When Hf0.5Zr0.5O2, tetragonal, S.G. P42/nmc (clamped to the polar phase's (011) plane at -2% biaxial strain, in its own lowest orientation, one quasi-random Hf16Zr16O64 cell) is calculated with r²SCAN+rVV10, the mean Hf bond length is 2.138 Å and the mean Zr bond length is 2.154 Å.